{"compound": "InAl2", "space_group": "P-3m1", "system": "Ga at the Al position (Ga_Al), 1 in 18", "method": "DFT-PBEsol", "DOS near E_F (about ±0.4 eV) [states/eV per atom]": 0.423}
{"compound": "Hf4TaC3N2", "space_group": "Cm", "system": "neutral Hf vacancy (V_Hf) (site 2 of 4), 30-atom cell, from the pure elements", "method": "DFT-PBEsol", "E_f [eV]": 5.8}
{"compound": "CsScS2", "space_group": "R3m", "method": "DFT (LDA)", "calculated largest spacing between adjacent energy levels near the Fermi level [eV]": 1.544, "calculated HOMO-LUMO gap [eV]": 1.544}
{"compound": "MoWRu4Ni4", "space_group": "Amm2", "method": "rev-vdW-DF2", "remark": "doubtful: it includes the strain energy of another functional's geometry", "enthalpy of formation [eV per atom]": 0.1}